r²SCAN predicts that aluminum-site ruthenium (Ru_Al) in B3 aluminium phosphide (charge state +1) has a distance between Ru and its 4 nearest P neighbours of 2.29 Å and a radial force constant k_r between Ru and each of its 4 nearest P neighbours of 9.5 eV/Å².